## an N dangling bond (backed by two Si) with added H near the interface of Si2N2O on Si(001), 3.2 Å into the amorphous Si2N2O from interface 2
r2SCAN results
remark: one site in one model; a lower structure may be missing; not checked against measurements
binding energy (positive if bound) relative to interstitial H 4.5 Å into the amorphous Si2N2O (Fermi level at the VBM of Si): 1.32 eV
binding energy (positive if bound) relative to interstitial H 4.5 Å into the amorphous Si2N2O (Fermi level at mid-gap of Si): 1.32 eV
binding energy (positive if bound) relative to interstitial H 4.5 Å into the amorphous Si2N2O (Fermi level at the CBM of Si): 1.32 eV